Within r2SCAN, the neutral point defect Nᵢ in B2 ruthenium monoaluminide (32-atom supercell) is found to have a greatest distance moved by any host atom of 0.329 angstrom.